potassium sodium iridium hydride (K₂NaIrH₆) [Fm3̄m], Ti at the Ir position, 1 in every 4 substituted; hybrid DFT (HSE06) (remark: doubtful: it includes the strain energy of another functional's geometry); substitution energy E_sub: 1.69 eV
UNi4Zn [F-43m], Cu substituting for Ni, 1 in 16; DFT-PBEsol; substitution energy E_sub: 0.57 eV
MgCu2SiSe4 [Pmn21], Re substituting for Si, 1 in 4; r²SCAN+D3(BJ) (remark: doubtful: it includes the strain energy of another functional's geometry); substitution energy E_sub: 2.84 eV
Fe₅Pt₄Ni₄ intermetallic [P1̄], Ga at the Fe position (next to 4 Fe, 3 Ni and 5 Pt), 1 in every 10 substituted; DFT (r2SCAN); substitution energy E_sub: -0.49 eV
NbS (niobium(II) sulfide) [P3̄m1], Sc at the Nb position, 1 in every 18 substituted; PET-OMat-S (machine-learned potential); substitution energy E_sub: -1.97 eV
SrMo6Se8 [R-3], Cl substituting for Se (3-fold site), 1 in 16; r²SCAN+SOC (remark: doubtful: it includes the strain energy of another functional's geometry); substitution energy E_sub: -0.82 eV
GeAs2Te4 [R-3m], B substituting for Ge, 1 in 4; rMS-RPBEl (remark: doubtful: it includes the strain energy of another functional's geometry); substitution energy E_sub: 2.54 eV
cesium rubidium titanium fluoride (Cs₂RbTiF₆) [I4/m], S at the F position (6-fold site), 1 in every 18 substituted; DFT (r2SCAN) (remark: doubtful: the run may have ended in a false, metastable or unconverged electronic or spin state); substitution energy E_sub: 2.57 eV
Ti₆Ni₇Al₁₆ intermetallic [Fm3̄m], Zn at the Al position (12-fold site), 1 in every 16 substituted; BEEF-vdW; substitution energy E_sub: 0.61 eV
monoclinic Ga2S3 [Cc], Cd substituting for Ga (site 2 of 2), 1 in 12; PET-OMat-S+D3(BJ) (machine-learned potential); substitution energy E_sub: 1.31 eV
PdAl₂ intermetallic [Fm3̄m], Pb at the Al position, 1 in every 32 substituted; DFT-PBEsol (remark: doubtful); substitution energy E_sub: 1.19 eV
La2Ir4InGa3 [P-4m2], Pb substituting for In, 1 in 4; DFT-PBEsol; substitution energy E_sub: 0.75 eV
lisiguangite (CuPtBiS₃), Se at the S position (next to 1 Cu and 2 Pt), 1 in every 24 substituted; MACE-MPA-0+D3(BJ) (machine-learned potential); substitution energy E_sub: 0.42 eV
modified-fluorite ruthenia, vanadium at the Ru position, 1 in every 8 substituted; hybrid DFT (HSE06); substitution energy E_sub: -3.51 eV
In₂GaP₂As [Cm], Sb at the P position (site 2 of 4), 1 in every 12 substituted; DFT-PBEsol; substitution energy E_sub: 0.73 eV
yttrium iron iridium phosphide (Y₂FeIr₄P₃) [P4̄m2], Ni at the Fe position, 1 in every 4 substituted; hybrid DFT (HSE06); substitution energy E_sub: -0.11 eV
niobium boride (Nb₃B₂) [P4/mbm], Sc at the Nb position (6-fold site), 1 in every 18 substituted; optB88-vdW (remark: doubtful: it includes the strain energy of another functional's geometry); substitution energy E_sub: 0.73 eV
cubic Laves phase NbCr₂, Bi at the Cr position, 1 in every 16 substituted; r²SCAN+rVV10 (remark: doubtful: it includes the strain energy of another functional's geometry); substitution energy E_sub: 1.37 eV
hafnium zirconium titanium nitride (Hf₂ZrTiN₄) [R3̄m], W at the Hf position, 1 in every 8 substituted; hybrid DFT (HSE06); substitution energy E_sub: 3.74 eV
rhodium bismuth sulfide (RhBiS) [P2₁3], Te at the Bi position, 1 in every 8 substituted; DFT-PBEsol; substitution energy E_sub: 0.08 eV
strontium ruthenium germanide (SrRu₂Ge₂) [I4/mmm], Al at the Ge position, 1 in every 10 substituted; hybrid DFT (HSE06) (remark: doubtful: it includes the strain energy of another functional's geometry); substitution energy E_sub: 0.50 eV
barium copper oxide (BaCu₂O₂) [I4₁/amd], Zr at the Cu position, 1 in every 12 substituted; DFT (r2SCAN); substitution energy E_sub: 0.09 eV
calcium rhodium nitride (CaRhN) [P4₂/mmc], Mn at the Rh position, 1 in every 8 substituted; DFT-PBEsol; substitution energy E_sub: -0.04 eV
Zr3S5Se [P1], Te substituting for Se, 1 in 4; rVV10; substitution energy E_sub: 0.84 eV